1. Mg3CdTe4 (P-43m), Ge on Te's site, an ordered alloy: r2SCAN+rVV10 germanium Bader net charge at a total defect charge of +4 0.38 e, germanium Bader net charge at a total defect charge of +2 0.06 e, germanium Bader net charge at a total defect charge of +1 -0.76 e, germanium Bader net charge at a total defect charge of 0 -1.15 e, germanium Bader net charge at a total defect charge of -1 -1.58 e, germanium Bader net charge at a total defect charge of -2 -1.94 e